Calculated properties

With HSE06 (partly with r2SCAN force constants) + T-matrix and Boltzmann transport, we obtain for the point defect Ir_C in 4H-CSi in P63mc, no. 186 (4H structure, k site of the C sublattice, defect charge +1, phonon-carrier scattering excluded, isotropic average) (remark: the same calculation in r2SCAN missed its lab check on dopants that give free carriers; the defect's scattering is probably a little low; rough, as it's largely extrapolated to long waves; from a small supercell, whose images affect the defect strongly) a lattice thermal conductivity at 300 K (1e21 defects/cm³) of 32.1 W/(m K).